Computed values

We ran DFT (r2SCAN) on orthorhombic SrIrIn4 [No. 51] and found that its shear modulus μ is 39 GPa and its modulus of elasticity in tension is 98 GPa.
When Ge(OH)2 [P-3m1] is calculated with r2SCAN+rVV10, the volume per atom is 10.2 Å³/atom.